First-principles data

We ran r2SCAN+rVV10 on hexagonal SrPtAs (space group P-6m2) and found that its formation enthalpy is -1.1 eV per atom.
We ran r2SCAN+rVV10 on inverse perovskite LiBaH3 and found that its magnetic moment is 0.0 Bohr magnetons per atom.
When W3Pt (space group Pm-3n) is calculated with r2SCAN, the magnetic moment is 0.0 Bohr magnetons per atom.
We ran r2SCAN+rVV10 on rhombohedral Na3MoO3F3 (space group R3) and found that its volumetric mass density is 3.48 g/cm^3 and its cohesive energy per atom is 4.72 eV per atom.
We ran r2SCAN+rVV10 on rhombohedral Mg2NiPdSb2 (space group R3m) and found that its formation enthalpy is -0.5 eV per atom.
When tetragonal Ti2Ga (space group I4/mcm) is calculated with r2SCAN, the volumetric mass density is 5.52 g/cm^3, the energy above the convex hull of competing phases is 91 meV per atom, the cohesive energy per atom is 4.44 eV per atom and the N(E_F) is 0.96 per eV per atom.
We ran r2SCAN+D4 on tetragonal TiNI (space group P42/nmc) and found that its magnetic moment is 0.0 Bohr magnetons per atom.
When cubic Th3P4 (space group I-43d) is calculated with AMSET without the carriers' screening of phonons (r2SCAN's bands fitted to HSE06's, with spin-orbit coupling), the thermoelectric power from AMSET for 10¹⁹ electrons/cm³ at 600 K is -282 μV/K, the electrical conductivity σ calculated with AMSET for 10¹⁹ cm⁻³ electron doping at 600 K is 163 S/cm, the inverse electron lifetime due to polar phonons in the impurity-free crystal at 600 K is 44.9 per ps and the Fröhlich scattering fraction for electrons in the impurity-free crystal at 600 K is 97 %.